Computed values

| formula | space group | case | theory | remark | isotropic component of the tin-119 hyperfine tensor [MHz] | anisotropic ¹¹⁹Sn hyperfine coupling constant b (A∥ = a + 2b) [MHz] |
|---|---|---|---|---|---|---|
| rutile SnO2 | P42/mnm | Al on Sn's site next to Al on Sn's site, charge 0, spin 1, about C1 symmetry, nucleus: Sn with 6 O at 2.05 to 2.21 Å, 2.21 Å from the atom with the most spin | DD-PBE0 on HSE06 geometries | the isotropic part lacks core polarization | 77.4 | 3.82 |